r²SCAN+rVV10 gives the 180° ferroelectric domain wall parallel to (100) in the polar orthorhombic (Pca2_1) phase of Hf0.75Zr0.25O2 (with the tetragonal pattern kept and the polar layers in register, cations ordered with one Zr in each 12-atom cell) (remark: not checked against measurements; the cell's two walls differ) a wall energy of 262.9 mJ/m², a barrier for the whole wall to move one step (with oxygen staying in its cation tetrahedron) of 101.9 mJ/m² and a field that removes the barrier for the whole wall to move at 0 K (with oxygen staying in its cation tetrahedron) of 11 MV/cm. r2SCAN meta-GGA predicts that polar orthorhombic (Pca21) ZrO2 with Y on 3.12% of the cation sites and Nb on 3.12% of the cation sites (stress-free, one quasi-random Zr30YNbO64 cell) (remark: not checked against measurements) has a Hill bulk modulus of 199 GPa and a Hill shear modulus of 104 GPa. HSE06 on r²SCAN+rVV10 geometries predicts that Ge-doped monoclinic ZrO2 (P21/c) with 6.25% of cation sites substituted (-2% biaxial strain relative to the polar phase's (001) plane, lowest-energy orientation for this phase, one Zr30Ge2O64 SQS cell) (remark: not checked against measurements) has an energy relative to the polar Pca21 film of -49.7 meV per formula unit. transition-state theory on r²SCAN+rVV10 gives the etch step H2O2(g) → H2O (near the surface, with no covalent bond to it) + O (on the site's own Si and its neighbour Si), with the surface's Si-Si parted (the first reaction of H2O2 near the Si-O back bond of (*O)(*Si)(*SiH)SiH; O inserted in one of its back bonds) on Si(100)(2×1) with two H atoms per dimer (one on each Si) (A_cell = 1.18 nm²) (remark: this method missed its lab check on barriers; another bond may react more easily) a log10 of the rate of crossing the barrier in s⁻¹ (from the gas at 1 Torr, per free site, 25 °C) of -0.4, a log10 of the rate of crossing the barrier in s⁻¹ (from the gas at 1 Torr, per free site, 250 °C) of 0.8, a log10 of the rate of crossing the barrier in s⁻¹ (from the gas at 1 Torr, per free site, 600 °C) of 1.7, a log10 of the rate constant of crossing the barrier in s⁻¹ (from the adsorbed state, 25 °C) of 4.4, a log10 of the rate constant of crossing the barrier in s⁻¹ (from the adsorbed state, 250 °C) of 7.9 and a log10 of the rate constant of crossing the barrier in s⁻¹ (from the adsorbed state, 600 °C) of 9.7. DD-PBE0 on HSE06 geometries gives P on Al's site in alpha-Al2O3 (R-3c) (charge -1, spin 1/2, about C3 symmetry, nucleus: Al with 6 O at 1.85 to 1.99 Å, 4.62 Å from the atom with the most spin, mean of 3 alike) (remark: the isotropic part lacks core polarization) an isotropic ²⁷Al hyperfine coupling a of 1.95 MHz and an axial ²⁷Al hyperfine coupling b (A∥ = a + 2b) of 0.35 MHz. harmonic transition-state theory on RPBE//rev-vdW-DF2 predicts that Rh(c-CCHCHCHCH)(CO)2* → Rh(CO)2* + c-CCHCHCHCH* on Rh(111) (remark: the saddle has no imaginary mode on a rigid slab) has a log10 of the backward rate constant in s⁻¹ (300 °C, per site at unit coverages) of 11.4. HSE06 hybrid DFT predicts that a Si dangling bond (three O back bonds) near the SiO2/Si(001) interface (model 3) (z = 3.6 Å into amorphous SiO2, with z = 0 at interface 2) (remark: one site in one model; this method missed its lab check) has an isotropic Si-29 hyperfine coupling of the atom with the most spin (charge state 0) of -1170.3 MHz. PBEsol ΔSCF on r²SCAN+rVV10 geometries predicts that a surface Ru atom (bonded to 6 Al and 4 Ru, and to Mo of the adsorbate; 0.2 Å below the adsorbate-free surface's top heavy atom) beside reacted MoF6 (split into F5Mo (on Al and Ru) and F (on Al and Ru)) on clean (110)-oriented RuAl surface (areal coverage of 1.00 per square nanometer) (remark: its lab check passed, but had no case like this; its calibration, in a metal, may not carry over; other products may be lower) has a core-level Ru 3d5/2 binding energy (from the Fermi level, calibrated to one measured line) of 279.45 eV. r²SCAN+rVV10 gives the band of the torsion of OH bonded to Sn (3 modes per cell) on hydroxylated rutile SnO2(110), with 4.7 terminal OH and 4.7 bridging OH per nm² (1.3 nm² per periodic cell) (remark: not checked against measurements) an infrared intensity (per cell, field normal to the surface) of 24 km/mol. r2SCAN meta-GGA predicts that Ta at an interstitial site (Ta_i) in α-silicon nitride has a distance from the Ta atom to its nearest neighbour, N (charge +4) of 2.21 Å, a distance from the Ta atom to its nearest neighbour, N (charge +3) of 2.35 Å, a distance from the Ta atom to its nearest neighbour, N (charge +2) of 2.34 Å, a distance from the Ta atom to its nearest neighbour, N (charge +1) of 2.38 Å, a distance from the Ta atom to its nearest neighbour, N (charge -1) of 2.36 Å and a distance from the Ta atom to its nearest neighbour, N (charge -2) of 2.16 Å. r2SCAN meta-GGA gives one Cu interstitial in carbon-doped oxide (SiCOH) with one in four bridges being CH2 (for q = 0, averaged over cells with only the lowest-energy site of each counted) (remark: not checked against measurements; the glass is a bond-switching model) a solution energy (against bulk Cu) of 3.20 eV and a solution energy (against a free Cu atom) of -0.69 eV. r2SCAN meta-GGA gives polar orthorhombic (Pca21) HfO2 with La on 3.12% of the cation sites and Ta on 3.12% of the cation sites (all stresses relaxed to zero, one SQS model Hf30LaTaO64, homogeneous (not domain-wall) switching with polar and spacer layers swapped) (remark: not checked against measurements; another path to the same state is lower) a switching barrier of 52.8 meV per formula unit. HSE06 hybrid DFT predicts that a regular Ga-O bond near the interface of amorphous Al2O3 on amorphous InGaZnO4 (2.3 Å into the amorphous InGaZnO4 from interface 1, total charge 0, reaction: among the atoms of Ga-O + HF, a step that breaks Ga-O and O-H and forms O-H) (remark: one path at one site in one model; not checked against measurements) has a reaction energy (final less initial state) of -0.23 eV. transition-state theory on HSE06-D3(BJ)//r²SCAN+rVV10 gives the reaction OH* + MeSO3H → O3SMe* + H2O (MeSO3H = methanesulfonic acid) on model SiOCH: methylated a-SiO2, 2.8 Si-CH3 nm⁻², 1.4 OH nm⁻² (surface cell area 1.45 nm², p = 10 Pa) (remark: r2SCAN+rVV10 missed its lab check on sticking probabilities; a higher saddle may lie on the way; a lower path may exist; one patch of a glass that a learned potential made; the saddle covers only part of the step; the slab may have a lower form) a log10 of the net rate per site in s⁻¹, ignoring competing reactions (150 °C) of -2.0, a log10 of the net rate per site in s⁻¹, ignoring competing reactions (250 °C) of -1.9, a log10 of the net rate per site in s⁻¹, ignoring competing reactions (350 °C) of -1.8 and a log10 of the net rate per site in s⁻¹, ignoring competing reactions (450 °C) of -1.7. RPBE//r²SCAN+rVV10 predicts that the reaction H(surface) + 1/2 Br2(g) → Br(surface) + 1/2 H2(g) on Si0.5Ge0.5(100)-(2×1), with one H on each dimer atom, after replacing 0.8 H per nm² by Br (1.23 nm² cell) (remark: r2SCAN+rVV10 missed its lab check on metals; one random arrangement of the alloy) has a mean reaction energy (from zero up to this coverage) of -1.17 eV. r2SCAN meta-GGA gives NbOI2-type monolayer NbOI2 (at +2% strain along the metal-oxygen chain axis with the other axis held, relaxed from a polar start) (remark: the same calculation in r2SCAN+rVV10 missed its lab check) a polar displacement of the metals along the metal-oxygen chain axis of 0.202 Å. PBEsol ΔSCF on r²SCAN+rVV10 geometries gives a surface W atom (bonded to 10 W, and to O of the adsorbate; 0.3 Å above the adsorbate-free surface's top heavy atom) beside the adsorbed product of the step MoOCl4 → MoOCl3* + Cl* on adsorbate-free W (110) facet (areal coverage of 0.88 per square nanometer) (remark: its lab check passed, but had no case like this; not fully relaxed in its magnetic state; the product may have lower forms) a core-level W 4f7/2 binding energy (from the Fermi level, calibrated to one measured line) of 31.72 eV and a core-level W 4f7/2 binding-energy shift (relative to the substrate's own line) of 0.32 eV. r²SCAN-D4/SMD//B3LYP-D4 predicts that Ge–O bond cleavage in GeF3-OGe(OH)3 (a cluster model of GeO2) by HF together with H3O⁺ in aqueous solution (1 M pre-complexed etchant, +3 explicit H2O, associative route) (remark: this method missed its lab check) has a Gibbs energy of the product complex relative to the separated reactants (25 °C) of -40.9 kJ/mol. r2SCAN meta-GGA gives the Zn–W complex (ZnGa–WIn) in InGaZnO4 (IGZO) (P2/m) (Ga/Zn row ordering, q = +2, In site with 6 In–O bonds of 2.15–2.21 Å) a Bader charge of O (one atom 3.0 Å from the defect's centre) of -1.19 e, a Bader charge of O (mean over 3 atoms 3.1 Å from the defect's centre) of -1.28 e, a Bader charge of In (one atom 3.4 Å from the defect's centre) of 1.95 e, a Bader charge of In (one atom 3.8 Å from the defect's centre) of 1.95 e, a Bader charge of O (one atom 3.8 Å from the defect's centre) of -1.29 e and a Bader charge of O (one atom 3.9 Å from the defect's centre) of -1.30 e. LAK on r²SCAN geometries predicts that a Ga atom (bonded to 4 O at 1.80 to 1.89 Å) in In-Ga-Zn oxide (amorphous, 2:2:1 metal atomic ratio) (pristine, quenched model 8) (remark: such values missed their lab check; a learned potential made the glass) has a quadrupole coupling C_Q of ⁷¹Ga of 20.3 MHz. ωB97X-D3(BJ) predicts that gaseous CoH⁺ (quartet, cation of: cobalt monohydride) has a Hirshfeld charge on the Co atom of 0.99 e, a Hirshfeld charge on the H atom of 0.01 e, a Hirshfeld spin population on the Co atom of 2.89 and a Hirshfeld spin population on the H atom of 0.11. r²SCAN+SOC gives BaPb (Cmcm) (after r2SCAN structural relaxation, unit cell with c < a < b) a ballistic conductance per area (across the (111) plane) of 0.141 ×10¹⁵ S/m². ωB97M-V//ωB97X-D3(BJ) predicts that gaseous C7H5N2 (SMILES N#Cc1ccc([NH])cc1) (remark: not checked against measurements) has an adiabatic electron affinity of 2.45 eV. RPBE gives interstitial H at the Σ5 (310)[001] symmetric tilt grain boundary in θ-CuAl2 (Γ = 1/0.91 atoms/nm²) (remark: not checked against measurements) a Rice-Wang change in the work of separation per solute atom (negative if embrittling) (solute at its most stable site on either fracture surface) of -0.65 eV. r²SCAN + T-matrix and Boltzmann transport gives C on O's site in bixbyite In2O3 (Ia-3) (charge -1, 1 unpaired electron, no free-carrier scattering, 1e20 defects/cm³) (remark: this method missed its lab check on dopants that give free carriers; the defect's scattering is probably a little low; leaves out scattering by the defect's spin or reorientation; the change in the bonds probably reaches beyond the atoms calculated) a lattice thermal conductivity at 300 K (free paths limited by boundaries to 20 nm) of 3.56 W/(m K), a lattice thermal conductivity at 300 K (free paths limited by boundaries to 100 nm) of 5.80 W/(m K) and a lattice thermal conductivity at 300 K (free paths limited by boundaries to 1000 nm) of 9.64 W/(m K). optB88-vdW//rev-vdW-DF2 predicts that *MoOI2 → *MoOI + *I on Mo3Si(110) (Si-terminated) (remark: the same calculation in rev-vdW-DF2 missed its lab check) has an activation barrier from the adsorbed reactant of 0.26 eV. GGA-PBEsol predicts that Sc3PbB (Pm-3m) (r2SCAN structure) has a product ρλ of resistivity and mean free path (constant mean free path) of 58.3 ×10⁻¹⁶ Ω m². GGA-PBEsol predicts that a single Ru adatom on diamond(111), with one H on each top C atom (remark: the same calculation in r2SCAN+rVV10 missed its lab check on barriers; it has partly or wholly broken a bond of the surface; assumes that the spin changes freely along the path) has a hopping diffusion barrier in the easiest direction of 0.109 eV. HSE06 ΔSCF on r²SCAN geometries gives a Zn atom (neighbours O at 1.93, 2.01 and 2.03 Å; H at 1.67 Å; nearest metal Zn at 2.74 Å; 1.67 Å from the defect) at an O vacancy holding one H (charge +1; as H on metal; the missing O was bonded to 1 In, 1 Ga and 2 Zn; nearest metals Zn at 2.0 Å, Zn at 2.0 Å, Ga at 2.2 Å, In at 2.9 Å and Zn at 3.1 Å) in In-Ga-Zn oxide (amorphous, 2:1:2 metal atomic ratio) (remark: not checked against measurements; a learned potential made the glass; includes a lasting rearrangement of the glass; without the cell's charged background, about 0.2 eV higher per unit of positive charge) a core-level Zn 2p binding-energy shift (relative to its element's mean in the defect-free film) of 0.68 eV. binary-encounter-Bethe (BEB) theory on Hartree-Fock orbitals with an ωB97M-V threshold predicts that gaseous BuPO3H2 (name: butylphosphonic acid) (remark: not checked against measurements) has a total electron-impact ionization cross section at 12 eV of 0.114 Å², a total electron-impact ionization cross section at 15 eV of 1.02 Å², a total electron-impact ionization cross section at 20 eV of 4.25 Å², a total electron-impact ionization cross section at 30 eV of 9.93 Å², a total electron-impact ionization cross section at 50 eV of 15.3 Å² and a total electron-impact ionization cross section at 70 eV of 16.9 Å². rev-vdW-DF2 predicts that an adatom of Al on free-standing monolayer 1T-PtSe2 has a most stable charge with Fermi level in mid gap of 0.00 e. a collision-limit estimate on ωB97M(2)//PBE0-D3(BJ) gives the gas-phase reaction Ta(NH2)5 → Ta(NH2)4 + NH2 (remark: not checked against measurements) a log10 of an upper bound on the high-pressure rate constant in s⁻¹ (200 °C) of -20.8, a log10 of an upper bound on the high-pressure rate constant in s⁻¹ (300 °C) of -14.0 and a log10 of an upper bound on the high-pressure rate constant in s⁻¹ (400 °C) of -9.3.